Simulation summary

1. reaction Mo(CO)₅(N₂)(g) + e⁻ → Mo(CO)₄(N₂)⁺(g) + CO(g) + 2e⁻: B2GP-PLYP-D3(BJ)//ωB97X-D3(BJ) (remark: not checked against measurements) thermochemical threshold energy at 0 K 9.94 eV
2. gas-phase dissociative ionization e⁻ + AlMe(NMe2) → AlMe + NMe2⁺ + 2 e⁻: ωB97M-V//ωB97X-D3(BJ) (remark: not checked against measurements; a ground state's spin is unsure; the ion is taken intact, though it has a lower isomer) thermochemical threshold energy at 0 K 11.03 eV
3. the gas-phase dissociative electron attachment e⁻ + ZnCl(Me-amd) → Zn(Me-amd) + Cl⁻, Me-amd: N,N'-dimethylacetamidinato: B2GP-PLYP-D3(BJ)//ωB97X-D3(BJ) (remark: not checked against measurements) thermochemical threshold energy at 0 K 1.11 eV
4. gas-phase ion-pair formation e⁻ + ZnH(iPr) → Zn(iPr)⁺ + H⁻ + e⁻: CCSD(T)//ωB97X-D3(BJ) (remark: not checked against measurements) thermochemical threshold energy at 0 K 9.30 eV
5. gas-phase dissociative electron attachment e⁻ + Al(NEt2)3 → Al(NEt2)2 + NEt2⁻: ωB97M-V//ωB97X-D3(BJ) (remark: not checked against measurements) thermochemical threshold energy at 0 K 3.43 eV
6. gas-phase dissociative electron attachment e⁻ + GeMe2I → GeMe2 + I⁻: CCSD(T)//ωB97X-D3(BJ) (remark: not checked against measurements; a structure keeps a stray imaginary mode) thermochemical threshold energy at 0 K -1.10 eV
7. dipolar dissociation (DD) channel e⁻ + Bi(SiH₃)₂ → [SiH₃]⁻ + [Bi(SiH₃)]⁺ + e⁻ (gas phase): PBE0-D3(BJ)//ωB97X-D3(BJ) (remark: not checked against measurements) thermochemical threshold energy at 0 K 8.30 eV
8. the gas-phase dissociative electron attachment e⁻ + GeFCl3 → GeCl3⁻ + F: B2GP-PLYP-D3(BJ)//ωB97X-D3(BJ) (remark: not checked against measurements) thermochemical threshold energy at 0 K 1.27 eV
9. gas-phase dissociative ionization e⁻ + Bi(NMe2)2 → Bi(NMe2) + NMe2⁺ + 2 e⁻: B2GP-PLYP-D3(BJ)//ωB97X-D3(BJ) (remark: not checked against measurements; a ground state's spin is unsure; the ion is taken intact, though it has a lower isomer) thermochemical threshold energy at 0 K 10.28 eV
10. the gas-phase ion-pair formation e⁻ + GeCl(NH2)3 → GeCl(NH2)2⁺ + NH2⁻ + e⁻: B2GP-PLYP-D3(BJ)//ωB97X-D3(BJ) (remark: not checked against measurements) thermochemical threshold energy at 0 K 9.83 eV
11. the gas-phase dissociative electron attachment e⁻ + IrS → Ir⁻ + S: PBE0-D3(BJ)//ωB97X-D3(BJ) (remark: not checked against measurements) thermochemical threshold energy at 0 K 2.80 eV
12. gas-phase electron-impact dissociative ionization COCl₂ + e⁻ → Cl⁺ + ClCO + 2e⁻: r²SCAN-D4//ωB97X-D3(BJ) (remark: not checked against measurements) thermochemical threshold energy at 0 K 16.30 eV
13. the gas-phase ion-pair formation e⁻ + Co(OH)2 → Co(OH)⁺ + OH⁻ + e⁻: ωB97M-V//ωB97X-D3(BJ) (remark: not checked against measurements) thermochemical threshold energy at 0 K 10.59 eV
14. gas-phase dissociative electron attachment e⁻ + SiF(NHMe) → SiF⁻ + NHMe: PBE0-D3(BJ)//ωB97X-D3(BJ) (remark: not checked against measurements) thermochemical threshold energy at 0 K 3.31 eV
15. electron-attachment-induced H₂O loss from gas-phase InCl₂(OH₂) giving InCl₂⁻: PBE0-D3(BJ)//ωB97X-D3(BJ) (remark: not checked against measurements) thermochemical threshold energy at 0 K -2.62 eV
16. gas-phase dissociative electron attachment e⁻ + CH2=CMeCOOMe → CH3C(CH2)CO + OCH3⁻, parent molecule: methyl methacrylate: PBE0-D3(BJ)//ωB97X-D3(BJ) (remark: not checked against measurements) thermochemical threshold energy at 0 K 2.67 eV
17. gas-phase dissociative ionization e⁻ + GaCl2(OiPr) → GaCl2 + OiPr⁺ (rearranged) + 2 e⁻: B2GP-PLYP-D3(BJ)//ωB97X-D3(BJ) (remark: not checked against measurements) thermochemical threshold energy at 0 K 9.43 eV
18. the gas-phase dissociative electron attachment e⁻ + SiH3Cl → SiH2Cl + H⁻: B2GP-PLYP-D3(BJ)//ωB97X-D3(BJ) (remark: not checked against measurements) thermochemical threshold energy at 0 K 3.30 eV
19. gas-phase dissociative electron attachment e⁻ + Ge(OH)(acac) → Ge(acac)⁻ + OH, acac: acetylacetonato: ωB97M-V//ωB97X-D3(BJ) (remark: not checked against measurements; a ground state's spin is unsure) thermochemical threshold energy at 0 K 3.85 eV
20. gas-phase dissociative electron attachment e⁻ + HfCpBr → HfBr + Cp⁻: CCSD(T)//ωB97X-D3(BJ) (remark: not checked against measurements; a ground state's spin is unsure) thermochemical threshold energy at 0 K 2.83 eV
21. F atom elimination from AsFCl₂ upon gas-phase electron capture to leave the AsCl₂⁻ anion: B2GP-PLYP-D3(BJ)//ωB97X-D3(BJ) (remark: not checked against measurements; a ground state's spin is unsure) thermochemical threshold energy at 0 K 2.77 eV
22. electron-induced ion-pair dissociation of gaseous Mo(C₆H₆)(CO)₂ into CO⁺ and Mo(C₆H₆)(CO)⁻: ωB97M-V//ωB97X-D3(BJ) (remark: not checked against measurements) thermochemical threshold energy at 0 K 15.49 eV
23. the gas-phase dissociative ionization e⁻ + CF3CHFCF3 → CF3CHF⁺ + CF3 + 2 e⁻, parent molecule: 1,1,1,2,3,3,3-heptafluoropropane: r²SCAN-D4//ωB97X-D3(BJ) thermochemical threshold energy at 0 K 13.33 eV
24. gas-phase dissociative electron attachment e⁻ + dmae → (CH3)2NCH2CH2 + O⁻, parent molecule: 2-dimethylaminoethoxyl radical: ωB97M-V//ωB97X-D3(BJ) (remark: not checked against measurements) thermochemical threshold energy at 0 K 2.58 eV
25. the gas-phase dissociative ionization e⁻ + GaMe3(NHMe2) → GaMe2(NHMe2)⁺ + CH3 + 2 e⁻: ωB97M-V//ωB97X-D3(BJ) (remark: not checked against measurements) thermochemical threshold energy at 0 K 8.09 eV
26. reaction Ca(O₂CH)₂(g) + e⁻ → Ca(O₂CH)⁺(g) + O₂CH(g) + 2e⁻: CCSD(T)//ωB97X-D3(BJ) (remark: not checked against measurements) thermochemical threshold energy at 0 K 11.44 eV
27. Cl atom elimination from MoCl₃ upon gas-phase electron capture to leave the MoCl₂⁻ anion: r²SCAN-D4//ωB97X-D3(BJ) (remark: not checked against measurements) thermochemical threshold energy at 0 K 1.71 eV
28. gas-phase ion-pair formation e⁻ + Ti(OiPr)4 → Ti(OiPr)3⁺ + OiPr⁻ + e⁻: ωB97M-V//ωB97X-D3(BJ) (remark: not checked against measurements) thermochemical threshold energy at 0 K 8.75 eV
29. O⁻ + MnO⁺ ion-pair channel of gas-phase MnO₂ under electron impact: PBE0-D3(BJ)//ωB97X-D3(BJ) (remark: not checked against measurements) thermochemical threshold energy at 0 K 11.11 eV
30. dissociative attachment process e + BHI → I⁻ + BH in the gas phase: CCSD(T)//ωB97X-D3(BJ) (remark: not checked against measurements) thermochemical threshold energy at 0 K -0.28 eV
31. gas-phase electron-impact dissociative ionization MoOCl₂ + e⁻ → Cl⁺ + MoOCl + 2e⁻: r²SCAN-D4//ωB97X-D3(BJ) (remark: not checked against measurements) thermochemical threshold energy at 0 K 17.48 eV
32. H⁻ + CO₂⁺ ion-pair channel of gas-phase HOCO under electron impact, parent molecule: hydroxyformyl radical: ωB97M-V//ωB97X-D3(BJ) (remark: not checked against measurements) thermochemical threshold energy at 0 K 12.88 eV